Simulation summary

RPBE//rev-vdW-DF2 gives the reaction cyclo[C(CHC)CH(O)CHCHCHCH]* + O* → cyclo[C(CHC)CH(O)CHCCHCH]* + OH* on Ru(10-11) an E_a relative to separately adsorbed reactants of 1.55 eV.
r²SCAN+rVV10//rev-vdW-DF2 gives adsorbed cyclo[C(CH)CCHCHCH] on the Si-terminated IrSi(011) surface (axes b < a < c) (remark: the same calculation in rev-vdW-DF2 missed its lab check) an E_form using CH4 gas and H2 gas as references of 7.49 eV.
r²SCAN+rVV10 gives the reaction O-Zr(C5H5)(NMe2)2* + H2O → O-Zr(C5H5)(NMe2)(OH)* + HNMe2 (co-reactant's ligand exchange; following O-H* + ZrCp(NMe2)3 → O-Zr(C5H5)(NMe2)2* + HNMe2; the grafted Zr is bonded to one O of the surface) on OH-terminated α-cristobalite SiO2(101), 4.9 single SiOH/nm² (surface cell area 1.63 nm²) a lower bound on the imaginary mode frequency at the first-order saddle point of 42 cm⁻¹.
ωB97X-D3(BJ) predicts that gaseous Nb(O)H2⁻ (triplet, anion of: dihydridooxoniobium) has a ZPE of 0.322 eV.
transition-state theory on r²SCAN+rVV10 gives the reaction Hf-O + CH3OH → Hf-OCH3 + H-O of one molecule with one Hf-O bond in vitreous HfO2 (for one representative 2.2 Å Hf–O bond, attacked Hf coordinated by 8 O, leaving O by 3 Hf, at 103° and 144° to the breaking bond) (remark: not checked against measurements; a learned potential made the glass; other bonds change too; the search is unsure in glasses with a metal; includes the molecule's move from another atom, where it may react more easily; the attacked bond doesn't fully break; no tunnelling or back reaction) a log10 of the reaction rate constant k in s⁻¹ at 400 °C, starting from the molecular precursor state beside the bond of -1.3 and a log10 of the reaction rate constant k in s⁻¹ at 900 °C, starting from the molecular precursor state beside the bond of 5.1.
r²SCAN+rVV10 predicts that H2Se adsorbed on bare NiAl(110) (coverage 1.08 per nm², intact) (remark: this method missed its lab check; at best metastable, as a reacted form is lower in r2SCAN+rVV10) has an adsorption energy (negative if bound) of -0.50 eV.
transition-state theory on optB88-vdW//r²SCAN+rVV10 gives bis(ethylbenzene)molybdenum adsorbed on a full inhibitor layer of acetic acid (bound by AcOH + NH2* → C2H3O2* + NH3; 4.3 per nm²), less one molecule per cell, on amorphous Si3N4 surface with 4.3 NH2 nm⁻² and 4.3 NH nm⁻² (1.16 nm² surface unit cell) (remark: not checked against measurements; one patch of a glass that a learned potential made; the slab has a lower form; with estimated vibrations) an activation energy for molecular desorption from the Arrhenius equation at 250 °C of 1.22 eV, a lg(k_des/s⁻¹), molecular desorption, T = 150 °C of 3.9, a lg(k_des/s⁻¹), molecular desorption, T = 250 °C of 6.7 and a lg(k_des/s⁻¹), molecular desorption, T = 350 °C of 8.5.
PBE0-D3(BJ) on r²SCAN+rVV10 geometries predicts that the reaction Si-O + HBr → Si-Br + H-O of one molecule with one Si-O bond in carbon-bridged OSG (SiCOH) with bridging CH2:O = 1:3 (model Si32C16O48H32) (scission of a representative 1.6 Å bond, with 4 O around the attacked silicon and 2 Si subtending 158° at the leaving oxygen) (remark: barely checked against measurements; the glass is a bond-switching model; probably about 0.2 eV too low, to judge by coupled cluster on molecules; the attacked bond doesn't fully break) has a reaction barrier measured from the free molecule and the empty glass of 1.64 eV and an activation barrier ΔE‡ referenced to the molecule's most stable precursor state at the bond of 2.07 eV.
DFT-r2SCAN gives a Zn atom (neighbours O at 1.97, 2.00 and 2.03 Å; H at 1.66 Å; nearest metal Zn at 2.80 Å; 1.66 Å from the defect) at interstitial H (charge -1; as H on metal; nearest metals Zn at 1.7 Å, Zn at 1.8 Å, Ga at 3.3 Å, In at 3.5 Å and In at 3.6 Å) in low-density a-InGaZnO4 (ρ = 5.24 g/cm³) (remark: not checked against measurements; a learned potential made the glass; usually not the lowest form at this charge; includes a lasting rearrangement of the glass; without the cell's charged background, about 0.2 eV higher per unit of positive charge; with the core hole its sign may differ) an initial-state ΔBE(Zn 1s) vs. the Zn mean in the defect-free film of 0.56 eV and an initial-state Zn 1s core-level binding energy shift relative to the same atom in the defect-free structure of 0.79 eV.
PBE0-D3(BJ)//ωB97X-D3(BJ) predicts that the gas-phase dissociative ionization e⁻ + Se(NMe2) → Se + NMe2⁺ + 2 e⁻ (remark: not checked against measurements; a ground state's spin is unsure; the ion is taken intact, though it has a lower isomer) has a 0 K thermochemical limit for the reaction of 11.20 eV.
DFT-r2SCAN gives the complex formed by substitutional bismuth and interstitial carbon in silicon-I (charge +1, Cs symmetry, local vibrational mode: the highest of 3) a fraction of the mode's kinetic energy localized on the defect's C atom of 0.81, a fraction of the mode's kinetic energy on a Si atom 1.76 Å from the defect's C atom of 0.11, a fraction of the mode's kinetic energy on a Si atom 1.81 Å from the defect's C atom of 0.07 and an angle between ⟨110⟩ and the displacement of the defect C atom of 2 deg.
r²SCAN-D4/SMD//B3LYP-D4 gives the aqueous reaction NH2OH + In(OH)2(OIn(OH)2(H2O))(H2O) → In(OH)2(ONH2)(H2O) + In(OH)3(H2O) (undissociated molecules at 1 mol/L in pure water, no explicit solvent) (remark: checked against only a few measurements) a ΔG of reaction (25 °C) of 20.6 kJ mol⁻¹.
a collision-limit estimate on PBE0-D3(BJ) predicts that the gas-phase reaction Ir(acnac)3 → Ir(acnac)2 + acnac (acnac: 4-methylamino-3-penten-2-onato) (remark: not checked against measurements) has a log10(k∞,max/s⁻¹) at 200 °C of -11.6, a log10(k∞,max/s⁻¹) at 300 °C of -5.8 and a log10(k∞,max/s⁻¹) at 400 °C of -1.7.
DFT (LDA) gives polar orthorhombic (Pca21) ZrO2 with Y on 6.25% of the cation sites and compensating vacancies on 1.56% of the O sites ((001) film at +3% biaxial strain, one quasi-random Zr30Y2O63 cell, single domain, axis 1 the long one and 3 along the polarization as counted from fluorite) (remark: not checked against measurements) a piezoelectric constant e33 of -2.41 C/m2, a piezoelectric constant e31 of -2.64 C/m2, a piezoelectric constant e32 of -2.05 C/m2, a piezoelectric constant e15 of -0.53 C/m2 and a piezoelectric constant e24 of 0.50 C/m2.
DFT-r2SCAN predicts that the complex formed by a fluorine substitutional on oxygen and interstitial hydrogen in C-type scandia (lowest-energy configuration for each charge state) (remark: the pair may not be bound; not checked against measurements) has a lowest eigenvalue of the elastic dipole tensor in charge state +2, with the Fermi level at the VBM (positive for lattice expansion) of 3.1 eV, an elastic dipole tensor, middle principal component, q = +2, E_F at VBM, positive if the defect expands the lattice of 5.0 eV and a most positive principal value of the elastic dipole tensor for charge state +2, Fermi level pinned at the VBM (positive for an expansive defect) of 7.3 eV.
DFT-HSE06 predicts that an adatom of Au on free-standing monolayer SnSe (puckered) (remark: such values missed their lab check) has an ε(+1/-1) − E_v of 0.98 eV, an E_c − ε(+1/-1) of 0.62 eV and a (+1/-1) charge transition level relative to the vacuum level of -3.80 eV.